With r2SCAN+rVV10, we obtain for rock salt Zn0.67Mg0.33O with Ce on 2.08% of the cation sites and compensating vacancies on 2.08% of the cation sites (stress-free, one quasi-random Zn30Mg16CeO48 cell) (remark: this method missed its lab check) a total energy relative to the wurtzite structure of -4.0 meV per formula unit. With DD-r2SCAN, we obtain for Cl on O's site next to Zn on Cu's site in Cu2O [Pn-3m] (in its lowest form at each charge) (remark: the supercell may bias an open shell's anisotropy; not checked against measurements) a lowest eigenvalue of the elastic dipole tensor in charge state +1, with the Fermi level at the VBM (positive for lattice expansion) of 13.3 eV, an intermediate principal value of the elastic dipole tensor (positive = expansive) for charge state +1, Fermi level at the VBM of 13.9 eV and a maximum principal elastic dipole, charge +1, E_F − E_VBM = 0 (positive for expansion) of 16.4 eV. Calculations on the band of the bend of NH bonded to C and two Mo (the 2nd highest in wavenumber of 3 such; one mode per cell) at the reacting site after the step aniline → NHPh* + H* (aniline dissociates at a bond to H) on uncovered (110) face of molybdenum (1.1 nm² cell) with rev-vdW-DF2 (remark: such values missed their lab check in r2SCAN+rVV10; the product may have lower forms) yield a wave number (harmonic) of 746 1/cm. With rev-vdW-DF2, we obtain for the CF3C(O)2CHC(CF3)O adsorbate on Ir(100) a net QTAIM charge on the adsorbate of -1.55 e, a work function change upon adsorption at one adsorbate per 1.86 nm² of 0.28 eV and a highest harmonic wavenumber of the adsorbate of 2998 1/cm. With HISS, we obtain for a lutetium-for-hafnium substitution neighboring a lutetium-for-hafnium substitution in monoclinic hafnium(IV) oxide (net spin 1 μB at charge -1 and 0 μB at charge -2, in a metastable form at charge -1) (remark: one charge is never the lowest (negative U); the pair isn't bound at some charges) a mass-weighted displacement ΔQ between charge states -1 and -2 of 3.77 amu^½ Å and a maximum atomic displacement between charge states -1 and -2 of 0.18 Å. Calculations on a T-phase (P4mm) PbZr0.5Ti0.5O3 (001) layer between two grounded V (001) contacts (16 cation planes thick, ending in (Zr,Ti)O2 below and PbO above, ordered alloy, bcc V strained to fit the film, single domain, polarized away from the top interface, at the interface that the polarization points away from) with r2SCAN+rVV10 (remark: not checked against measurements; the electrode is strained by up to 5.3%; an interface reacted) yield a density of atomic contacts across the interface between film-side O and electrode-side V of 31.4 per nm², a shortest O(film)–V(electrode) distance of 2.00 Å, an average O(film)–V(electrode) contact distance of 2.02 Å, a density of atomic contacts across the interface between film-side Pb and electrode-side V of 25.2 per nm², a shortest Pb(film)–V(electrode) distance of 3.02 Å and an average Pb(film)–V(electrode) contact distance of 3.07 Å. Calculations on gaseous GeOCl2 (name: dichlorooxogermanium) with G0W0@ωB97X-D3(BJ)//ωB97X-D3(BJ) (remark: not checked against measurements) yield a vertical ionization energy from occupied level 10 (counted from the HOMO, degenerate levels as one) of 26.2 eV, a vertical ionization energy from occupied level 11 (counted from the HOMO, degenerate levels as one) of 26.9 eV and a vertical ionization energy from occupied level 12 (counted from the HOMO, degenerate levels as one) of 28.7 eV. With r2SCAN+rVV10, we obtain for the reaction N-H* + SiH3Me → N-SiH2Me* + H2 (first ligand exchange) on β-Si3N4(0001) functionalized with 6.0 NH2 and 6.0 NH per square nanometer (1.50 nm² cell) (remark: not checked against measurements) a reactant E_ad (negative for exothermic adsorption) of -0.30 eV, a net energy change from isolated reactants to isolated products of -0.68 eV, an energy change on going from infinitely separated reactants to surface-bound products, before any desorb of -0.70 eV and a desorption energy of the gaseous byproduct of 0.02 eV. With rev-vdW-DF2, we obtain for the band of the O-H stretch of weakly hydrogen-bonded OH bonded to Ga and In (one mode per cell) at the reacting site before the step O-Si(SiCl3)Cl2* + H2O → O-Si(SiCl3)Cl(OH)* + HCl (earlier: Si2Cl6 binds at O-H and loses Cl as HCl; SiCl3 = trichlorosilyl) on amorphous InGaZnO4 with 6.9 OH per nm² (1.2 nm² cell) (remark: not checked against measurements; one small patch, and a learned potential made the glass) an infrared band strength per cell for out-of-plane polarisation of 47 km/mol. Calculations on a phosphorus-for-carbon substitution neighboring a carbon monovacancy in 4H-carborundum (on the hexagonal site of C and the quasi-cubic site of C, net spin 1 μB at charge +2 and 0 μB at charge +1, in a metastable form at charge +2) with r2SCAN + one-dimensional multiphonon theory with HSE06 coupling (remark: from an extrapolated curve; other routes probably dominate; such values missed their lab check badly, and real capture can be far faster) yield a direct NMP electron capture cross section, 300 K, charge state +2 of 6.7e-21 cm². With HSE06 on r2SCAN+rVV10 geometries, we obtain for a bilayer of BiTeCl (Te-Bi-Cl from the bottom) in AbC BcA stacking (sites lettered from the bottom, anions in capitals) (remark: not checked against measurements) an E_VBM relative to the top-surface vacuum level, at k = Γ + 0.24(K − Γ) of -7.373 eV, a fraction of the VBM probability density in layer 1 from the bottom of 4 %, a fraction of the VBM probability density in layer 2 from the bottom of 96 %, an energy of the conduction band bottom at the zone centre with the top-side vacuum level set to zero of -5.860 eV, a CBM weight on layer 1 from the bottom of 95 % and a CBM weight on layer 2 from the bottom of 5 %. Calculations on Ba- and Ta-codoped o-HfO2 (Pca2₁), Ba at 3.12% and Ta at 6.25% of the cation sublattice (stress-free, one quasi-random Hf29Ta2BaO64 cell, single domain, axis 1 the long one and 3 along the polarization as counted from fluorite) with HSE06 (remark: not checked against measurements) yield an elastic constant C11 of 338 GPa, an elastic constant C22 of 398 GPa, an elastic constant C33 of 383 GPa, an elastic constant C23 of 130 GPa, an elastic constant C13 of 95 GPa and an elastic constant C12 of 133 GPa. With r2SCAN, we obtain for interstitial O near the interface of Al2O3 on cation-terminated In0.5Ga0.5As(001) (0.7 Å into the In0.5Ga0.5As from interface 2, the lower cation-terminated (001) face of In0.5Ga0.5As against Al2O3, bonded to 1 As + 1 In at charge +2, bonded to 1 Al + 1 Ga + 1 In at charge -2) (remark: one site in one model; one charge is only metastable; the same calculation in HSE06 missed its lab check) a +1/0 trap level above the In0.5Ga0.5As valence band edge of -0.56 eV. Calculations on Sc on Ga's site next to interstitial Li in wurtzite GaN [P63mc] (charge +1, atom: N with 1 Li at 1.90 Å, 3 Ga at 1.98 to 2.00 Å and 1 Sc at 2.08 Å, 1.9 Å from the defect) with PBEsol ΔSCF on r2SCAN geometries (remark: such values missed their lab check) yield a binding-energy shift of the N 1s photoemission peak from its position in the defect-free material of 0.17 eV. With HSE06 at r2SCAN's lattice, we obtain for an oxygen-for-phosphorus substitution neighboring a hydrogen interstitial in gallium monophosphide (GaP) (charge 0, C3v symmetry, local vibrational mode: the 2nd highest of 4, shared by the defect's O and H, 2-fold degenerate) (remark: the cell may be too small) a harmonic frequency calculated in the 64-atom host supercell with one k-point of 502 1/cm. Calculations on the reaction Sr* + 2 F* + 2 NH3(g) → Sr vacancy + Sr(NH2)2(g) + 2 HF(g) at a top Sr atom (originally bonded to 7 F) on (111) SrF2 surface (1.29 nm² cell) with r2SCAN+rVV10 (remark: this method missed its lab check on which materials etch) yield a ΔE_overall per atom removed of 10.18 eV. With ωB97M-V//r2SCAN+rVV10, we obtain for the ligand transfer O* + PF5 → O-PF4* + F*, which hands F to a top Mg atom (originally bonded to 5 O) on clean (100) surface of MgO (1.41 nm² cell) (remark: not checked against measurements; a higher saddle may lie on the way; a lower path may exist; the saddle covers only part of the step; the saddle may be that of another motion) a forward activation barrier starting from the adsorbed reactant of 2.52 eV and a saddle-point energy relative to the separated reactants of -0.33 eV. With DD-r2SCAN, we obtain for a gallium antisite on the arsenic site neighboring an arsenic monovacancy in gallium monoarsenide (GaAs) (net spin 1 μB at charge 0 and 0 μB at charge -1, in a metastable form at charge -1) (remark: such values missed their lab check) a photon energy of vertical emission on electron capture at charge 0, if radiative of 0.57 eV, a vertical absorption energy for exciting an electron from the defect at charge -1 to the conduction band of 0.97 eV, a classical (Franck-Condon) emission energy for radiative hole capture at charge -1 of 0.38 eV and a Franck-Condon photoionization energy for hole release from charge 0 of 0.78 eV. With r2SCAN+rVV10, we obtain for the reaction HF(g) → F(surface) + 1/2 H2(g) on F-adsorbed W(100) (θ = 1.3 F/nm², initially adsorbate-free surface) (0.80 nm² cell) (remark: this method missed its lab check; r2SCAN+rVV10's magnetism here may be an artefact) a mean ΔE_rxn from zero up to this coverage of -1.90 eV. With r2SCAN, we obtain for an In atom (bonded to 6 O; 3.72 Å from the defect) at interstitial H (charge -1; as a hydroxyl; nearest metals In at 2.5 Å, In at 2.7 Å, In at 2.8 Å, Ga at 2.8 Å and Ga at 2.9 Å) in amorphous In-Ga-Zn-O (In:Ga:Zn = 10:1:1) (remark: not checked against measurements; a learned potential made the glass; it may ionize in a larger cell; metals trap two of the electrons, and in HSE06 such forms are almost never as stable as charge +1; without the cell's charged background, about 0.2 eV higher per unit of positive charge; with the core hole its sign may differ) an In 1s XPS binding energy shift (initial-state approximation) referenced to the mean of all In sites in the defect-free film of -0.72 eV and an initial-state contribution to the In 1s binding energy shift, referenced to the same atom with no defect present of -0.24 eV. With DLPNO-CCSD(T)/CBS//B3LYP-D4 plus ωB97M-V/SMD solvation, we obtain for the water-phase oxidation of Si-Si in the silicon model cluster SiF3-SiH3 by H2O2 with the F⁻ anion (3 further explicit waters, etchant at 1 mol/L, its parts already together, multistep oxidation) (remark: this method missed its lab check; in ωB97M-V/SMD it lies below a neighboring minimum, so is no barrier from that side) a ΔG(TS2) vs. separated reactants (Si–O formation, 2 H transfers, 25 °C) of 32.9 kJ/mol. With HSE06 on r2SCAN geometries, we obtain for an O atom (bonded to 2 In, 1 Ga and 1 Zn; 2.91 Å from the defect) at an O vacancy with one H 2.1 Å away (charge -1; as H on metal; the missing O was bonded to 1 In, 1 Ga and 1 Zn; the metals nearest to the vacant site are Zn at 1.5 Å, Ga at 1.6 Å, In at 2.4 Å, Ga at 3.1 Å and Zn at 3.3 Å) in amorphous In-Ga-Zn-O (In:Ga:Zn = 1:3:2) (remark: such values missed their lab check; a learned potential made the glass; the structure isn't a minimum in HSE06; metals trap two of the electrons, and in HSE06 such forms are almost never as stable as charge +1) a C_Q(¹⁷O) of 2.58 MHz. Calculations on the reaction Ru(acac)2(CO)2* → Ru(acac)2(CO)* + CO* on Ru(0001) precovered with 15.7 Zn per nm² (1.59 nm² cell, acac: acetylacetonate) with RPBE//rev-vdW-DF2 yield a TS energy vs. gas-phase reactant of 3.60 eV. Calculations on an arsenic antisite on the boron site neighboring a beryllium-for-boron substitution in cubic boron monoarsenide (in its lowest form at each charge) with r2SCAN (remark: not checked against measurements) yield a trace of the relaxation volume tensor for q = +1, E_F at the VBM of 22.4 Å³, a relaxation volume in charge state +1 with the Fermi level at the conduction band minimum of 21.2 Å³, a min. slope of formation energy vs. (001) biaxial tensile strain across orientational variants of the defect, q = +1, E_F = VBM of -307 meV/%, a maximum dE_f/dε over defect orientations for biaxial tensile strain in the (001) plane, q = +1, E_F at the VBM of -292 meV/%, a minimum ∂E_form/∂ε over orientations, uniaxial tension along [110] with lateral relaxation, charge state +1, Fermi level at E_v of -153 meV/% and a max. dE_f/dε over orientations (uniaxial stress ∥ [110], tensile ε > 0, q = +1, E_F = E_VBM) of -136 meV/%.